First-principles data

| Crystal | Symmetry | System | Method | Formation energy of interstitial H⁺ at the valence-band top [eV] |
|---|---|---|---|---|
| SnTaO3 | C2 | interstitial H | r2SCAN, against HSE06's band edges | -0.03 |